Simulation summary

YGa6Al (space group P4/mmm), neutral C interstitial, 64-atom supercell by r²SCAN+SOC -> average DOS within approximately ±0.4 eV of the Fermi level 0.367 states/eV per atom
ordered CuGa2PSe0.5S1.5 (space group C2) by DFT (PBEsol) -> directionally averaged hole effective mass (harmonic mean) 0.232 mₑ, shear modulus (VRH average) 40.01 GPa, Hill-averaged Young's modulus 103.5 GPa, highest Γ-point phonon frequency of the simulation cell 371.8 cm⁻¹, mixing energy relative to CuGa2PSe2 and CuGa2PS2 in the I-4m2 structure 0.630 meV atom⁻¹, polycrystalline Poisson's ratio ν (Hill average) 0.293
InAuSb2 (11-20) surface (space group P3m1), film 4.3 angstroms in thickness by r²SCAN+D4 -> average DOS within approximately ±0.2 eV of the Fermi level 0.725 states/eV per atom
CsCuAs (010) surface (space group C2/m), film 6.2 angstroms in thickness by r²SCAN+SOC -> ionization potential 3.06 eV
V4Mo3 (space group R-3m) by PET-OMAD-S (machine-learned potential) -> C44 66.46 GPa, polycrystalline Poisson's ratio ν (Hill average) 0.393, isotropic aggregate V_P 5.655 km/s, polycrystalline shear wave velocity 2.375 km/s, Debye characteristic temperature from elastic data 332.7 K
Au5CuBi4, (110) film, thickness ~12 Å, As replacing the outermost Bi atoms by N12 -> average DOS within approximately ±0.2 eV of the Fermi level 0.493 states/eV per atom
UNi5 (space group F-43m), neutral U-on-Ni antisite (6-fold site), 24-atom cell, Ni-rich by HSE06 hybrid DFT (remark: doubtful: it includes the strain energy of another functional's geometry) -> formation energy E_f 2.43 eV
Zr2InN (space group P6_3/mmc), C substituting for N, substitution level 1/8 by DFT-LDA -> average DOS within approximately ±0.4 eV of the Fermi level 0.400 states/eV per atom
ordered In0.125Ga0.875P (space group Amm2), neutral Ga vacancy (site 4 of 4), 32-atom supercell by DFT (PBEsol) -> mean outward relaxation of the nearest neighbours around the defect -0.217 Å, maximum host-atom displacement Δr_max 0.318 Å
Sr5S4Se (space group C2/m), P substituting for S (site 2 of 2), 1 in 12 by r2SCAN meta-GGA (remark: doubtful: two programs disagree under PBEsol) -> largest local spin magnetic moment μ_spin 0.656 μ_B
Ti2FePtSb2 (110) surface (space group I-42d), film 8.5 angstroms in thickness by HISS -> electron affinity χ 3.87 eV
NbSn3S7Se (space group P3m1), In substituting for Sn (site 3 of 3), 1 in 9 by TM -> average DOS within approximately ±0.4 eV of the Fermi level 0.352 states/eV per atom
Ge7SSe2Te4 (space group Cm), neutral Ge antisite on the Se site (3-fold site), 42-atom supercell, elemental reference states by DFT (PBEsol) -> formation energy E_f 1.66 eV
ZnTe (zinc telluride), Mn substituting for Zn, substitution level 1/16 by DFT-LDA (remark: doubtful: it includes the strain energy of another functional's geometry) -> substitution energy 1.11 eV
Cu5Si10Ge2P13 (space group Cm), near pair by HSE06 hybrid DFT -> calculated widest DOS gap near the Fermi level E_F 0.831 eV, calculated energy gap between occupied and unoccupied states 0.831 eV
CsVAsPS7 (space group P1) by HSE06 hybrid DFT -> calculated band gap E_g 2.35 eV
Nb7Rh (space group R-3m), neutral H interstitial, 32-atom cell, Nb-rich growth conditions by DFT (PBEsol) -> formation energy E_f -0.26 eV
CrPt5 (space group Amm2) by DFT (PBEsol) -> average DOS within approximately ±0.4 eV of the Fermi level 1.335 states/eV per atom, largest local spin magnetic moment μ_spin 2.425 μ_B
Sr4MgZn3 (space group Pmm2), La substituting for Sr (next to 2 Mg and 5 Zn), 1 in 16 by HSE06 hybrid DFT -> substitution energy 0.04 eV
Sc3CuZn3Si2 (space group P31m), Sn substituting for Si, substitution level 1/6 by r2SCAN meta-GGA -> average DOS within approximately ±0.4 eV of the Fermi level 0.292 states/eV per atom
MgAl2O4 spinel (space group Fd-3m) by HLE17 -> calculated widest DOS gap near the Fermi level E_F 6.481 eV, calculated energy gap between occupied and unoccupied states 6.481 eV
ScCrO4 (space group I4_1/amd) by PBEsol+SOC -> magnetic moment per atom 0.16 Bohr magnetons per atom
Ti5Ge (010) surface (space group Cmmm), film 6.4 angstroms in thickness by OFR2 -> electron work function 4.44 eV
CaF2 (calcium fluoride) (space group Fm-3m) by DD-RSH-CAM -> calculated widest DOS gap near the Fermi level E_F 13.56 eV, calculated energy gap between occupied and unoccupied states 13.56 eV [lab value: band gap 12.0 eV (fluorite)]